Simulation summary

formula & symmetry & method & volume per atom [A^3/atom] \\
\hline
Ir$_2$Ni$_2$Ru$_3$ & R-3m, #166 & MACE-MPA-0 (machine-learned potential) & 13 \\
CoCl3 & R-3 & r2SCAN+rVV10 & 20 \\